Calculated properties

Crystal  Space group  System  Method  Remark  Result
a-In–Ga–Zn–O with cation ratio In:Ga:Zn = 1:1:2  -  O atom (bonded to 1 In and 2 Ga; 3.41 Å from the defect) at an O vacancy holding one H (charge -1; as H on metal; the missing O was bonded to 2 Ga and 1 Zn; nearest metals In at 1.8 Å, Zn at 2.1 Å, Ga at 2.7 Å, In at 3.0 Å and Ga at 3.1 Å)  LAK on r2SCAN geometries  such values missed their lab check; a learned potential made the glass; it may ionize in a larger cell; metals trap two of the electrons, and in HSE06 such forms are almost never as stable as charge +1  quadrupole coupling C_Q of ¹⁷O -3.20 MHz
InGaZnO4 (amorphous, low density, 4.75 g/cm³)  -  O atom (bonded to 2 In and 2 Ga; 3.16 Å from the defect) at interstitial H (charge -1; as H on metal; nearest metals Ga at 1.6 Å, In at 2.6 Å, Zn at 2.7 Å, In at 3.4 Å and Ga at 3.6 Å)  r2SCAN meta-GGA  not checked against measurements; a learned potential made the glass; usually not the lowest form at this charge; without the cell's charged background, about 0.2 eV higher per unit of positive charge; with the core hole its sign may differ  initial-state O 1s binding-energy shift (relative to its element's mean in the defect-free film) -0.14 eV; initial-state O 1s binding-energy shift (relative to the same atom without the defect) -0.54 eV
antipolar orthorhombic (Pbca) HfO2 doped with 6.25 cat.% Al, charge-compensated by oxygen vacancies on 1.56% of the O sites  -  film constrained in plane to the (001) net of the polar phase, biaxially strained by -3%, own lowest-energy orientation, alloy modeled by one Hf30Al2O63 SQS  HSE06 on r2SCAN+rVV10 geometries  not checked against measurements  energy relative to the polar Pca21 film -70.0 meV per formula unit
α-cristobalite SiO2(101) surface with 4.9 single silanol groups per nm²  -  F atom (in C2H5F4W; bonded to W) of the adsorbed product of the step O-WF5* + BEt3 → O-WEtF4* + BEt2F (earlier: WF6 binds at O-H and loses F as HF), at a coverage of 0.61/nm²  HSE06 ΔSCF on r2SCAN+rVV10 geometries  its lab check passed, but had no case like this; the product may have lower forms; less sure, as electrons probably drifted into a level that the hole pulls down  core-level F 1s binding energy (from the vacuum level of the adsorbate-free surface, calibrated to one measured line) 692.01 eV
amorphous Al2O3 with 7.2×10¹⁴ OH/cm²  -  reaction [C2F3O2]* + Mo(CO)6 → [C2F3O2]Mo(CO)5* + CO at a full inhibitor layer of CF3COOH (bound by CF3COOH + OH* → C2O2F3* + H2O; 3.6 per nm²), 1.11 nm² of surface per supercell  ωB97M-V//r2SCAN+rVV10  not checked against measurements; one patch of a glass that a learned potential made; the slab has a lower form  reaction energy (from the separated reactants to the adsorbed products) 0.35 eV
isolated Cl⁰–Tl⁰ atom pair  -  lowest state identified, negative values mean the thallium end is negative  scalar-relativistic r2SCAN  -  dipole moment (0.3 Å apart) 3.91 D; dipole moment (0.35 Å apart) 1.22 D; dipole moment (0.4 Å apart) 4.31 D; dipole moment (0.45 Å apart) 3.22 D; dipole moment (0.5 Å apart) -0.20 D; dipole moment (0.6 Å apart) -3.15 D
pseudomorphic Pb on monolayer MoS2  -  3 monolayers  r2SCAN+rVV10  -  work function 4.07 eV; shortest distance from the first layer to substrate S 3.61 Å; Bader charge per atom of the first layer 0.08 e; magnitude of the top layer's Hirshfeld spin moment per atom 0.00 μB
gas-phase electron-impact dissociative ionization e + Si5H12 → Si(SiH3)3⁺ + SiH3 + 2e  -  -  ωB97M-V//ωB97X-D3(BJ)  not checked against measurements  thermochemical threshold energy at 0 K 10.29 eV
alpha-pentatantalum trisilicide  -  r2SCAN-optimized geometry  DFT (PBEsol)  -  mean Fermi velocity 5.27 ×10⁵ m/s
gaseous (1,5-cyclooctadiene)(ethylcyclopentadienyl)iridium (Ir(EtCp)(cod))  -  C atom (bonded to 2 H and 2 C; C-C 1.53 Å; one of 4 alike), free gas-phase molecule  PBEsol ΔSCF on r2SCAN+rVV10 geometries  its lab check passed, but lacked some of these elements  core-level C 1s binding energy (from the vacuum level, calibrated to one measured line) 289.89 eV; core-level C 1s binding-energy shift (relative to C bonded to 4 H in gaseous CH4) -0.95 eV
aqueous half-reaction [MnF3(H2O)3] + e⁻ ⇌ [MnF3(H2O)3]⁻  -  -  r2SCAN-D4/SMD//B3LYP-D4 with no outer waters and a literature proton hydration energy  the same calculation in ωB97M-V/SMD missed its lab check; the method's mean absolute error on like measurements is 0.26 V  standard reduction potential vs SHE -0.41 V
CH2NH_ads → CH2N_ads + H_ads on silicon-terminated tetragonal MoSi2(112)  -  -  harmonic transition-state theory on optB88-vdW//rev-vdW-DF2  the same calculation in rev-vdW-DF2 missed its lab check on barriers  log10 of the forward rate constant in s⁻¹ (200 °C) 1.3; log10 of the forward rate constant in s⁻¹ (300 °C) 3.3; log10 of the forward rate constant in s⁻¹ (400 °C) 4.7; log10 of the backward rate constant in s⁻¹ (300 °C, per site at unit coverages) 0.8; log10 of the reaction probability per collision from the gas (300 °C) -0.1
rhodium aluminide (RhAl)  Pm-3m, No. 221  Ta_Rh at the (110) APB, 1/2[1-11] translation, with the structure then moved off ideal parallel to the fault plane  r2SCAN meta-GGA  -  magnetic moment of Ta (far from the fault) 1.17 μB
gas-phase dipolar dissociation e⁻ + Y(SH) → Y⁺ + SH⁻ + e⁻  -  -  r2SCAN-D4//ωB97X-D3(BJ)  not checked against measurements; a ground state's spin is unsure  thermochemical threshold energy at 0 K 7.57 eV
Σ75 (7-51)[11-2] symmetric tilt grain boundary in fcc Au  -  -  RPBE  the same calculation in r2SCAN missed its lab check; a lower structure may exist; may depend on the cell's size; the boundary is a wide layer  grain boundary energy 0.296 J/m²
the gas-phase reaction Ir(hfac)(cod) + H2 → IrH(cod) + Hhfac  -  cod: 1,5-cyclooctadiene, hfac: hexafluoroacetylacetonato  PBE0-D3(BJ)  not checked against measurements; the saddle lies below the separated products; oxidative addition wasn't searched  activation enthalpy at 298 K (one step, from separated reactants) 85.6 kJ/mol; activation entropy at 298 K and 1 bar (one step, from separated reactants) -107 J/(mol K)
diamond (carbon)  -  point defect Ce_C, electrically neutral  HSE06 hybrid DFT  from a small supercell, whose images affect the defect strongly  distance from Ce to C (the 4 nearest C) 1.98 Å; stretching force constant between Ce and C (the 4 nearest C) 25.0 eV/Å²
gas-phase reaction HfF4 → HfF3 + F  -  -  a collision-limit estimate on ωB97M(2)//PBE0-D3(BJ)  not checked against measurements  log10 of an upper bound on the high-pressure rate constant in s⁻¹ (200 °C) -55.2; log10 of an upper bound on the high-pressure rate constant in s⁻¹ (300 °C) -42.6; log10 of an upper bound on the high-pressure rate constant in s⁻¹ (400 °C) -33.7
amorphous HfO2 with 6.7×10¹⁴ OH/cm²  -  reaction Hf(NMe2)4 → HfC8H24N4(H)* (in which the surface's O-H bond parts, with what it took from the surface in brackets; Hf(NMe2)4 = tetrakis(dimethylamido)hafnium) at a full inhibitor layer of trimethoxy(phenyl)silane (bound by SiPh(OMe)3 + H* → SiC8H11O2* + CH4O; 2.5 per nm²), less one molecule per cell,, 10 Pa gas pressure, 1.19 nm² cell  transition-state theory on ωB97M-V//r2SCAN+rVV10  not checked against measurements; one patch of a glass that a learned potential made; the reference layer relaxed to a lower form; with estimated vibrations  log10 of the rate constant of the reaction from the adsorbed state in s⁻¹ (250 °C) 4.7
reactant complex of the gas-phase oxidative addition Ir(acac)(CO) + CH3OH → IrH(CH3O)(acac)(CO)  -  singlet; acac: acetylacetonate  ωB97M-V//ωB97X-D3(BJ)  not checked against measurements  enthalpy at 298 K relative to the separated reactants -135.7 kJ/mol
a-In–Ga–Zn–O with cation ratio In:Ga:Zn = 2:1:3  -  O atom (bonded to 2 In and 2 Zn; 3.20 Å from the defect) at interstitial H (charge -1; as H on metal; nearest metals Zn at 1.6 Å, Zn at 1.9 Å, Zn at 2.8 Å, Zn at 3.0 Å and In at 3.1 Å)  LAK on r2SCAN geometries  such values missed their lab check; a learned potential made the glass; the structure isn't a minimum in HSE06; usually not the lowest form at this charge  quadrupole coupling C_Q of ¹⁷O -2.27 MHz
SiH3(NiPr2) adsorbed on fluorinated wurtzite ZnO(10-10), with 11.9 F per nm²  -  coverage 0.75 per nm², intact  r2SCAN+rVV10  the surface is metastable, as it has a lower form; a bond of the surface opens  deformation energy of the surface 0.95 eV; deformation energy of the adsorbate 0.35 eV; interaction energy of the deformed adsorbate and surface -2.66 eV; nonlocal dispersion term of the adsorption energy -0.46 eV
gas-phase reaction Ag(hfac)(thf) → Ag(hfac) + THF  -  hfac: hexafluoroacetylacetonato, thf: tetrahydrofuran  r2SCAN-D4//PBE0-D3(BJ)  not checked against measurements  bond dissociation enthalpy at 298 K 87.1 kJ/mol
gas-phase reaction cyclo[CH2CHCHCH2CHCHCHCH] → cyclo[CH2CHCHCHCHCHCHCH] + H  -  -  CCSD(T)//PBE0-D3(BJ)  -  reaction enthalpy at 298 K 315.4 kJ/mol